{"compound": "Hf4C3", "space_group": "R-3m", "system": "(10-11) surface, 14.1 Å film", "method": "DFT-PBEsol", "N(E) within ~0.2 eV of E_F [states/eV per atom]": 0.590}